When a free-standing (001) slab of polar orthorhombic (Pca21) Hf₀.₅Zr₀.₅O₂ with 6 cation layers (polar axis: c, cation order: alternating Hf/Zr planes, HCl uptake per face: 1 per 26 Å² cell, face labels: by as-cut polarization) is calculated with r2SCAN+rVV10 (remark: not checked against measurements; the film left that phase as it relaxed, and what it became depends on the search), the cation layer 1–2 spacing (numbering from the +P face) is 2.609 Å, the cation layer 3–4 spacing (numbering from the +P face) is 2.590 Å and the cation layer 5–6 spacing (numbering from the +P face) is 2.547 Å.
We ran r2SCAN+rVV10 on a free-standing (210) film of 8 cation layers cut from antipolar orthorhombic (Pbca) ZrO2 (indexed on a 10.1 × 5.3 × 5.1 Å cell, with 3 H2O taken up on each face per 74 Å² cell) (remark: not checked against measurements) and found that its interlayer separation Δz between cation planes 1 and 2 (plane 1 at the surface, two-face average) is 1.530 Å, its interlayer separation Δz between cation planes 2 and 3 (plane 1 at the surface, two-face average) is 2.090 Å, its interlayer separation Δz between cation planes 3 and 4 (plane 1 at the surface, two-face average) is 1.562 Å and its interlayer separation Δz between cation planes 4 and 5 (plane 1 at the surface, two-face average) is 2.077 Å.